PBE0-D3(BJ) on r²SCAN+rVV10 geometries predicts that the reaction Si-Si + HCl → Si-Cl + H-Si of one molecule with one Si-Si bond in amorphous SiOₓ with x = 1.5 (modelled as Si44O66) (at one 2.31 Å bond picked as typical, with the attacked Si bonded to 1 O and 3 Si, and the leaving Si to 3 O and 1 Si at angles of 105°, 111° and 116° to the bond) (remark: the glass is a bond-switching model) has a calculated zone-center band gap of the bare supercell before adding the molecule of 4.58 eV, a calculated cell bandgap at the Γ point with the molecule adjacent, prior to reaction of 4.63 eV, a calculated HOMO–LUMO gap of the transition-state cell at Γ of 4.46 eV and a calculated zone-center band gap of the reacted supercell of 4.66 eV. PBE0-D3(BJ) on r²SCAN+rVV10 geometries gives the reaction La-O + H2S → La-SH + H-O of one molecule with one La-O bond in La2Si2O7 (amorphous) (one site selected for a low-lying transition state and product, d(La–O) = 2.64 Å, ∠La–O–La = 95° and 138° involving this bond, attacked La with 9 O neighbors, leaving O with 3 La) (remark: a learned potential made the glass) a calculated zone-center band gap of the bare supercell before adding the molecule of 6.68 eV and a calculated cell bandgap at the Γ point with the molecule adjacent, prior to reaction of 6.68 eV. PBE0-D3(BJ) on r²SCAN+rVV10 geometries gives the reaction Ta-O + HCl → Ta-Cl + H-O of one molecule with one Ta-O bond in amorphous Ta2O5 (at one 1.92 Å bond picked for a low product, with the attacked Ta bonded to 5 O, and the leaving O to 2 Ta at an angle of 132° to the bond) (remark: a learned potential made the glass; the molecule splits at another bond first; the attacked bond doesn't fully break) a calculated zone-center band gap of the reacted supercell of 5.47 eV. PBE0-D3(BJ) on r²SCAN+rVV10 geometries gives the reaction W-O + NH3 → W-NH2 + H-O of one molecule with one W-O bond in WO3 (amorphous) (site selected as typical, W–O distance 1.93 Å, first shell of 6 O for the attacked W and 2 W for the leaving O, W–O–W = 109°) (remark: a learned potential made the glass; its cells are open ones, with large voids; the attacked bond doesn't fully break) a calculated HOMO–LUMO gap of the transition-state cell at Γ of 3.99 eV and a calculated zone-center band gap of the reacted supercell of 3.94 eV.